Calculated properties

1. Cu2In2SnSb (No. 160): r2SCAN energy of formation 0.0 eV/atom